Simulation summary

clean TiN(100) surface, reaction ZrCp(NMe2)3 → Zr(C5H5)(NMe2)2* + NMe2* (ZrCp(NMe2)3 = (cyclopentadienyl)tris(dimethylamido)zirconium), in-plane cell area 1.16 nm²
functional: r2SCAN+rVV10
remark: this method missed its lab check on barriers; a higher saddle may lie on the way; a structure isn't fully relaxed; crowded by its periodic images
activation barrier relative to the adsorbed state: 0.81 eV
ΔE_TS (vs. separated reactants): -1.64 eV